Calculations on the reaction Hf(NMe2)4 → C8H23HfN4* + H* (by C-H scission; Hf(NMe2)4 = tetrakis(dimethylamido)hafnium) at a full inhibitor layer of phenylphosphonic acid (bound by PhPO3H2 → PC6H6O3* + ½ H2; 2.0 per nm²), less one molecule per cell, on bare W(110) (1.48 nm² cell) with r²SCAN+rVV10 yield a net Bader charge of the reacting W atom at the TS of 0.26 e, a net Bader charge of the reacting C atom at the TS of 0.09 e and a net Bader charge of the reacting H atom at the TS of -0.19 e.